A neutral Ga vacancy (site 1 of 5) in La2AuGa7 (space group P-4m2) (30-atom cell) was studied in DFT-r2SCAN, where its average outward relaxation of the first-neighbor shell around the defect equals -0.245 Å and its largest atomic shift in the host crystal equals 0.245 Å. tetragonal indium monosulfide (space group #140) was studied in DFT-HSE06, where its mass per unit volume equals 4.705 g/cm³, its mean nearest-neighbour distance equals 2.694 Å, its lattice parameter along the a axis equals 7.913 Å, its lattice parameter c equals 6.624 Å and its mean S–neighbor distance (2 nearest neighbors) equals 2.487 Å. Experimentally, InS (orthorhombic, Pnnm) has a density of 5.2 g/cm³ (298 K). Within DFT-r2SCAN, the (110) surface of Fe6PtPdNi2 (space group P4mm) (7.5 Å film) is found to have a mean nearest-neighbour distance of 2.456 Å, a slab thickness d between the centres of the outermost atoms of 6.047 Å and a shortest nearest-neighbor distance of 2.339 Å. A neutral vacant cesium site (Va(Cs)) in orthorhombic CsNa2As (space group #59) (32-atom simulation cell, with respect to the elemental phases) was studied in MS0 (remark: doubtful: it includes the strain energy of another functional's geometry), where its formation energy equals 1.61 eV. Within DFT-r2SCAN, orthorhombic MgPd6Zn5 (space group #65) is found to have an electronic density of states near the Fermi level (within about 0.4 eV) of 0.251 states/eV per atom. P substituting for N (next to 6 Al) in YSc2Al3N6 (space group P-3m1) (1 in 24) was studied in DFT-r2SCAN, where its calculated E_gap (HOMO-LUMO) equals 0.136 eV. Neutral antisite aluminum on the tin sublattice (Al(Sn)) (4-fold site) in tetragonal La2Ir4AlSn3 (space group #115) (30-atom simulation cell, with respect to the elemental phases) was studied in r2SCAN+rVV10 (remark: doubtful: it includes the strain energy of another functional's geometry), where its formation energy equals -0.54 eV. Within BEEF-vdW, triclinic LiMoS2 (space group #2) is found to have a calculated largest spacing between adjacent energy levels near the Fermi level of 1.038 eV and a calculated E_gap (HOMO-LUMO) of 1.038 eV. The (110) surface plane of tetragonal BaGeAs2 (space group #122) (13.2 Å thick film) was studied in DFT-HSE06, where its EA equals 2.91 eV. Within DFT-PBEsol, the (110) surface of TaWGe2Si2 (space group P4/mmm) (11.6 Å film) is found to have a work function of 4.43 eV. Within DFT-r2SCAN, cobalt incorporated on the silicon sublattice (Co(Si)) in pyrochlore-type indium disilicate (1 out of 8) is found to have a lattice parameter along the a axis of 9.457 Å, a mean dopant-site bond length (CN = 6) of 1.869 Å and a change in cell volume per atom of 0.807 %. Within DFT-PBEsol, tin incorporated on the aluminum sublattice (Sn(Al)) in manganese aluminum boride MAB phase (1 out of 5) is found to have an electronic density of states near the Fermi level (within about 0.4 eV) of 0.615 states/eV per atom, a spin polarization ratio near the Fermi energy of 14.19 %, a net spin magnetization integrated over the cell of 4.704 Bohr magnetons and a largest on-site spin moment of 0.506 Bohr magnetons. trigonal vanadium disilicide (space group #153) was studied in PBEsol+DMFT, where its largest persistent d-electron local moment in the paramagnet equals 0.224 Bohr magnetons and its largest instantaneous d-shell moment m_inst equals 1.833 Bohr magnetons. Within DFT-PBEsol, monoclinic RuOs3P2O10 (space group #12) is found to have a mean atomic volume of 11.5 Å³ per atom. A neutral vacant cobalt site (Va(Co)) (next to 1 Al, 2 Co and 9 Cu) in monoclinic Co4Cu7Al (space group #8) (cell size N_atoms = 36) was studied in DFT-PBEsol, where its average outward relaxation of the first-neighbor shell around the defect equals -0.008 Å and its largest atomic shift in the host crystal equals 0.102 Å. A (001)-cut slab of CaNiIn2 (thickness ≈ 8 Å, Sn substituted for the outermost In) was studied in DFT (LDA), where its calculated VBM–CBM gap equals 0.00 eV.